DFT results

Task: estimate the r2SCAN+rVV10 result for disilver selenide (Ag2Se) [P4/nmm].
Answer: C11 71.4 GPa, C12 25.0 GPa, C13 20.6 GPa, C33 38.7 GPa, C44 5.8 GPa and C66 28.4 GPa

Q: What does r2SCAN give for Ni3 Pt4 Rh2 [C2/m]?
A: The C44 is 131 GPa, the C55 is 113 GPa, the C66 is 136 GPa, the C15 is 5.4 GPa, the C25 is 4.9 GPa and the C35 is -1.3 GPa.

Task: estimate the r2SCAN result for La1 Sn1 V1 [P4/nmm].
Answer: C11 109 GPa, C12 32.5 GPa, C13 40.8 GPa, C33 94.8 GPa, C44 22.7 GPa and C66 52.0 GPa

Q: What does r2SCAN give for Bi1 N2 S1 Ti4 [P-6m2]?
A: The C11 is 274 GPa, the C12 is 131 GPa, the C13 is 91.2 GPa, the C33 is 249 GPa and the C44 is 82.5 GPa.

Q: What does r2SCAN give for Zr2ON2 [P1]?
A: The C45 is 8.9 GPa, the C46 is 0.4 GPa and the C56 is 0.4 GPa.

Q: What does r2SCAN give for berthierite (FeSb2S4)?
A: The C11 is 51.2 GPa, the C12 is 28.6 GPa, the C13 is 16.2 GPa, the C22 is 98.7 GPa, the C23 is 22.8 GPa and the C33 is 38.5 GPa.

Task: estimate the r2SCAN result for Bi2 F1 In1 O4 [C2/m] (remark: elastically unstable).
Answer: C46 32.8 GPa

Q: What does r2SCAN+U give for B4 Mg3 Mn5 O16 [P1]?
A: The C24 is -2.0 GPa, the C25 is -10.8 GPa, the C26 is 0.1 GPa, the C34 is 1.0 GPa, the C35 is -17.4 GPa and the C36 is -0.4 GPa.

Task: estimate the r2SCAN result for Fe1 Ge4 La2 Rh1 [Amm2].
Answer: C44 60.0 GPa, C55 51.7 GPa and C66 35.5 GPa

Task: estimate the r2SCAN result for Al1 Cu1 Pd4 [C2/m].
Answer: C44 65.0 GPa, C55 78.6 GPa, C66 90.4 GPa, C15 -31.7 GPa, C25 10.1 GPa and C35 23.6 GPa

Q: What does r2SCAN+U give for double perovskite Y2CoMnO6?
A: The C11 is 291 GPa, the C12 is 146 GPa, the C13 is 125 GPa, the C22 is 301 GPa, the C23 is 146 GPa and the C33 is 289 GPa.

Task: estimate the r2SCAN result for Ca5 Mo2 N7 [P-1].
Answer: C45 7.1 GPa, C46 3.0 GPa and C56 1.9 GPa

Task: estimate the r2SCAN result for Al1 Si3 Zr2 [Amm2].
Answer: C44 102 GPa, C55 98.6 GPa and C66 139 GPa

Q: What does r2SCAN give for Ca8 Cu1 Zn2 [C2/m]?
A: The C46 is 2.5 GPa.

Q: What does r2SCAN give for CoNiPd [C2/m]?
A: The C44 is 47.7 GPa, the C55 is 102 GPa, the C66 is 114 GPa, the C15 is -30.6 GPa, the C25 is 13.2 GPa and the C35 is 18.0 GPa.

Q: What does r2SCAN give for MgCu2Ga [P63/mmc]?
A: The C11 is 194 GPa, the C12 is 82.6 GPa, the C13 is 42.6 GPa, the C33 is 163 GPa and the C44 is 56.6 GPa.

Task: estimate the r2SCAN result for mullite-type Bi2Ga2Al2O9.
Answer: C11 161 GPa, C12 77.3 GPa, C13 61.4 GPa, C22 181 GPa, C23 69.6 GPa and C33 238 GPa

Task: estimate the r2SCAN result for Mn1 Mo1 V6 [P4/mmm].
Answer: C11 180 GPa, C12 162 GPa, C13 90.3 GPa, C33 278 GPa, C44 25.1 GPa and C66 88.9 GPa

Task: estimate the r2SCAN result for Au1 In2 [P2_1/m] (remark: elastically unstable).
Answer: C44 -12.1 GPa, C55 9.0 GPa, C66 5.3 GPa, C15 1.4 GPa, C25 1.4 GPa and C35 1.3 GPa

Q: What does r2SCAN give for Ga1 La1 Sr1 Zn1 [F-43m]?
A: The C11 is 70.7 GPa, the C12 is 28.5 GPa and the C44 is 30.7 GPa.

Task: estimate the r2SCAN result for Sr2PdAuAs2 [P-6m2].
Answer: C11 144 GPa, C12 74.1 GPa, C13 28.4 GPa, C33 88.9 GPa and C44 28.1 GPa

Task: estimate the r2SCAN result for Ba1 In4 Ni1 [Cmcm].
Answer: C11 94.8 GPa, C12 29.2 GPa, C13 44.4 GPa, C22 80.4 GPa, C23 27.3 GPa and C33 85.4 GPa

Task: estimate the r2SCAN result for Ir1 Te6 Ti3 [R-3].
Answer: C15 -4.1 GPa

Q: What does r2SCAN give for Cu1 Ta1 Zn1 [I4mm]?
A: The C11 is 265 GPa, the C12 is 116 GPa, the C13 is 132 GPa, the C33 is 203 GPa, the C44 is 117 GPa and the C66 is 51.5 GPa.